Calculated properties

- pristine Rh(111), surface Rh atom (bonded to 9 Rh, and to B of the adsorbate; level with the adsorbate-free surface's top heavy atom; one of 2 alike) beside reacted BCl3 (split into BCl2 (on Rh) and Cl (on Rh)), coverage = 1.01/nm2: r²SCAN+rVV10 (remark: other products may be lower) shortest Rh–Rh bond length 2.65 Å, largest bonded Rh–Rh distance 2.73 Å, Rh(surface)-B(adsorbate) bond distance 2.07 Å